Calculated properties

According to GGA-PBEsol, Cd2Si2SbAs3 (C2) has an average volume per atom of 25.2 Å3/atom.

According to GGA-PBEsol, the (010) surface of Ca6AgGa5 (Cmmm) (15.3 Å film) has an average nearest-neighbour interatomic distance of 3.051 angstrom, a slab thickness between the outermost nuclei of 13.18 angstrom and a minimum nearest-neighbour distance of 3.026 angstrom.

According to rev-vdW-DF2, BaSrPt2Sn6 (Amm2) has an electronic DOS in a window of about ±0.4 eV centered on the Fermi energy of 0.371 states/eV per atom.

At the HSE12s level, Pd₇Ag₆ (101̄1) (R3̄m) (film 4.4 angstroms in thickness) shows an E_vac − EF of 4.46 eV.

At the DFT-LDA level, Cd substituting for Al (next to 1 Al) in Ca5Al4 (C2/m) (1 in 16) shows an electronic DOS in a window of about ±0.4 eV centered on the Fermi energy of 0.766 states/eV per atom.

At the HSE06 hybrid DFT level, neutral Cdᵢ in Cd₂Zn₄S₅Se (Cm) (36-atom simulation cell) shows a calculated max. energy gap near EF of 1.004 eV and a calculated energy separation between the highest filled and lowest empty states of 0.399 eV.

At the r2SCAN meta-GGA level, TiSiGe (001) (P2/c) (film 6.3 angstroms in thickness) shows an E_vac − EF of 4.72 eV.

At the DFT-LDA level, Bi_Si in HP-clinoenstatite MgSiO₃ (on 1 of 8 sublattice sites) (remark: doubtful: it includes the strain energy of another functional's geometry) shows a ΔE_sub of 7.85 eV.

According to HSE06+D3, a sheet of Zr2SSe3 (Pmn21) (2 layers) has an average nearest-neighbour interatomic distance of 2.619 angstrom, an out-of-plane distance between the outermost atoms of 9.562 angstrom and an avg. interlayer spacing of 6.387 angstrom.

At the r2SCAN+D3(BJ) level, Hf2Pt2Se5Te3 (Pm) shows a lattice parameter a of 6.295 angstrom, a unit-cell parameter b of 3.807 angstrom and a c-axis length of 12.57 angstrom.

According to GGA-PBEsol, ZnHgPb₈Se₈Te₂ (Amm2) has an average volume per atom of 28.2 Å3/atom.

According to HISS, Na5InO4 (Pmmn) has a calculated smallest direct gap of 4.132 eV.

According to r2SCAN meta-GGA, Co substituting for Ti in Ti2InN (P63/mmc) (1 in 16) has a ΔE_sub of 2.61 eV.

According to PET-OMAD-S (machine-learned potential), Hf₄CuAg₃Ge₈ (I4̄2m) has a Voigt–Reuss–Hill shear modulus of 58.50 GPa, an aggregate Young's modulus Y (VRH) of 150.8 GPa, a maximum phonon frequency at Γ (simulation cell) of 229.6 cm-1, an enthalpy of mixing ΔH_mix from the P4/nmm end members HfCuGe₂ and HfAgGe₂ of 12.75 meV per atom, a ν_VRH of 0.289 and a speed of sound (longitudinal, polycrystalline) of 4.376 km s⁻¹.

According to HSE06 hybrid DFT, Y₄Zn₃Sn (101̄0) (R3̄m) (film 5.8 angstroms in thickness) has a calculated energy band gap of 0.00 eV.

According to MACE-MPA-0 (machine-learned potential), Cu₂CoBr₄ (101) (I4̄2m) (film 9.9 angstroms in thickness) has a surface formation energy of 0.05 J/m².